First-principles data

compound & symmetry & case & theory & conduction band minimum below the vacuum level [eV] & expt. \\
\hline
4H-SiC & - & (10$\bar{1}$0) surface, film thickness: 8.0 Å, termination: H & r²SCAN & 2.05 & - \\
hexagonal diamond Si & - & (10$\bar{1}$0) surface, film thickness: 9.9 Å, termination: H & GGA-PBEsol & 3.83 & - \\
wurtzite GaSb & P63mc & (11-20) surface, 10.8 Å film & LDA & 4.10 & GaSb (F-43m): electron affinity 4.1 eV \\
Ge$_{3}$Si & #160 & (11$\bar{2}$0) surface, film thickness: 7.9 Å, termination: H & HSE06@PBE & 3.01 & - \\